Sr2N (strontium subnitride) [R-3m], (11-20) slab, 3.8 Å film by LDA (remark: doubtful) => density of states within about 0.2 eV of the Fermi level 0.231 states/eV per atom
ordered In0.5Ga1.5O3 [Cm], P_O (site 6 of 6), 1 in 18 by optB88-vdW (remark: doubtful: it includes the strain energy of another functional's geometry) => substitution energy 5.20 eV
BiSbTe3 [P2_1/m], nanosheet, 2 layers by PBE+D3(BJ) => cleavage energy 0.45 J/m²
(0001)-oriented RbMo3Te3 surface [P6_3/m], 11.4 Å film by PBEsol => work function 4.29 eV